Computed values

α-quartz SiO2 (under biaxial strain of +2% in the (0001) plane) was studied in r²SCAN, where its (0001) out-of-plane strain equals -0.406 %.
Ca4N2ClI (P-6m2) (-2% uniaxial strain along [11-20]) was studied in PBEsol, where its elastic strain energy equals 2.975 meV per atom and its uniaxial stress (tension positive) equals -2.390 GPa.